| compound | space group | method | energy offset between the first and second valence bands [eV] |
|---|---|---|---|
| Sr2SnSe3F2 | Pnma | r2SCAN | 0.00 |
| Ta4Ca5O15 | P-3c1 | r2SCAN | 0.00 |
| YLa3Se6 | P21/c | r²SCAN+rVV10 | 0.13 |
| TiNa4S4 | P-421c | r2SCAN | 0.00 |
| Fr2KLaCl6 | Fm-3m | r²SCAN+rVV10 | 0.00 |
| SiC6N4H8F6 | Cmmm | r²SCAN+rVV10 | 1.16 |
| Cu2C3N3H5I2 | P-1 | r²SCAN+rVV10 | 0.06 |
| Lu2Ba3O5Se | P4/mmm | r2SCAN | 0.00 |